Computed values

Ag5Cu6Al (Cm), neutral silver monovacancy (next to 5 Ag, 2 Al and 5 Cu), relative to the pure elements, supercell of 36 atoms
functional: PET-OMat-S (machine-learned potential)
E_form: 0.82 eV

Ag8Zn2Ga, (001) slab, thickness t ≈ 12 Å (ordered-cell indices), Au substitution at the outermost Ag sites
functional: LDA
WF: 4.85 eV

ZrTaRu, (110) slab, ~11 Å thick
functional: HSE12s
DOS near EF (about ±0.2 eV): 0.651 states/eV per atom

PtSnSe, (100) slab, approximately 9 Å thick, with Si on the outermost Sn sites
functional: PBEsol
average nearest-neighbor distance ⟨dNN⟩: 2.446 Å
height difference Δz between the highest and lowest atoms: 7.811 Å
distance from a substituent to the closest unsubstituted atom of the slab: 2.275 Å

SrPb3Te4 (Cmmm), neutral tellurium monovacancy (next to 5 Pb and 1 Sr), relative to the pure elements, supercell of 32 atoms
functional: AM05
remark: doubtful: it includes the strain energy of another functional's geometry
E_form: 2.40 eV

Ca2PtPd3Ga4 (C222), substitutional silicon impurity at the gallium site (site 2 of 3), sublattice concentration 1/12
functional: PBEsol
substitution energy E_sub: -0.02 eV

HfSnO4 (Pmmm), neutral tin monovacancy (site 2 of 2), relative to the pure elements, supercell of 24 atoms
functional: HSE06
remark: doubtful: it includes the strain energy of another functional's geometry
E_form: 13.56 eV

CaRhN (110) (P4/mmm), thickness t = 5.0 Å
functional: BLYP
remark: doubtful: it includes the strain energy of another functional's geometry
surface energy γ: 0.57 J m⁻²

ordered TiIn0.5Ga0.5 (P4/mmm)
functional: PBEsol
DOS near EF (about ±0.4 eV): 0.749 states/eV per atom

BaMgGa3 (I-4m2)
functional: HISS
calculated band gap Eg: 0.00 eV

BiTeCl (P63mc)
functional: PET-OMAD-S+D3(BJ) (machine-learned potential)
cell volume per atom: 30.1 A^3/atom

FrK2Ag2AuBi2 (C2/m)
functional: PET-MAD-S 1.6 (machine-learned potential)
bulk modulus B: 19 GPa

Y2FeCo3 (P63/mmc)
functional: LDA+SOC
DOS near EF (about ±0.4 eV): 1.310 states/eV per atom
largest local spin magnetic moment μ_spin: 1.835 μB
highest atom-resolved orbital moment mL in absolute value: 0.067 μB

ordered In0.625Ga0.375Te (I4/mmm)
functional: r2SCAN+D3(BJ)
DOS near EF (about ±0.4 eV): 0.391 states/eV per atom

beta-CuCNS (P63mc), substitutional gallium impurity at the copper site, sublattice concentration 1/8
functional: PBEsol
substitution energy E_sub: 0.94 eV

AgIn2SbTe2 (Cmc21), (110) surface, 13.7 Å film
functional: HISS
ionization potential (IP): 5.02 eV

ZrNbSe4 (P2/m), two-dimensional crystal, 2L
functional: rev-vdW-DF2
DOS near EF (about ±0.2 eV): 0.459 states/eV per atom

CaCoGa4 (Pmma)
functional: PBEsol
cell volume per atom: 16.7 A^3/atom

magnesium tetraboride (MgB4) (Pnma), substitutional beryllium impurity at the magnesium site, sublattice concentration 1/8
functional: TM
remark: doubtful: it includes the strain energy of another functional's geometry
substitution energy E_sub: 1.62 eV

Sn3SiAs4S4 (P1)
functional: HSE06+D3
volumetric mass density: 4.133 g/cc
average nearest-neighbor distance ⟨dNN⟩: 2.367 Å
lattice constant a: 6.603 Å
unit-cell parameter b: 7.078 Å
c-axis lattice parameter: 7.942 Å
average nearest-neighbor distance around Si (CN = 4): 2.284 Å

Ti3Al7 (P-1)
functional: rev-vdW-DF2
DOS near EF (about ±0.4 eV): 0.466 states/eV per atom

TaNbRu4Rh2 (P4/mmm), substitutional titanium impurity at the niobium site, sublattice concentration 1/4
functional: HSE06
DOS near EF (about ±0.4 eV): 0.755 states/eV per atom

SrTeF6 (C2/m), (010) surface, 9.5 Å film
functional: HISS+SOC
remark: doubtful: it includes the strain energy of another functional's geometry
surface energy γ: 0.40 J m⁻²

CaRuO4 (I41/amd)
functional: PBEsol+DMFT
largest lasting magnetic moment of any d shell in the paramagnetic regime: 1.237 μB
largest instantaneous d-shell magnetic moment: 1.930 μB

HfTaC2 (R-3m), neutral hafnium monovacancy, relative to the pure elements, supercell of 28 atoms
functional: TPSS
remark: doubtful: it includes the strain energy of another functional's geometry
E_form: 6.39 eV

CsClF6 (11-20) (R-3), thickness t = 15.8 Å
functional: r2SCAN+SOC
remark: doubtful: it includes the strain energy of another functional's geometry
surface energy γ: 0.09 J m⁻²

Rh3Zn2Sb (P-3m1), (11-20) surface, 4.3 Å film
functional: r2SCAN
surface energy γ: 1.41 J m⁻²

Pd4Ag5Sn3 (P3m1), Bi substituting for Sn (next to 6 Ag and 6 Sn), 1 in 12
functional: PBEsol
DOS near EF (about ±0.4 eV): 0.361 states/eV per atom

Ir2ZnGa (Fm-3m), substitutional silicon impurity at the gallium site, sublattice concentration 1/8
functional: r2SCAN+rVV10
DOS near EF (about ±0.4 eV): 0.241 states/eV per atom

AgZnGaSe3 (Cm), neutral Zn-on-Ga antisite, 36-atom cell
functional: HSE06
calculated largest eigenvalue gap in the neighborhood of the Fermi level: 1.126 eV
calculated HOMO-LUMO gap: 0.000 eV

Zr3TaS8 (R-3m)
functional: LDA
DOS near EF (about ±0.4 eV): 0.329 states/eV per atom

Cs6Tl3Ti3Br16Cl2 (I4mm), far configuration
functional: r2SCAN
remark: doubtful: the cells may be in different spin or electronic states, so their differences needn't come from the stated change
binding energy Eb of the defect pair (negative for attraction): 0.163 eV